Calculated properties

At the PET-MAD-S 1.6 (machine-learned potential) level, Ca4Sr2TeS5 in No. 5 shows an elastic Debye temperature of 361.0 K.
According to MACE-MPA-0 (machine-learned potential), ZrMn2O6 in P-31m (at 7.5 GPa) (remark: not the ground state) has a lowest optical phonon at the zone centre (negative if imaginary) of 165.2 cm⁻¹.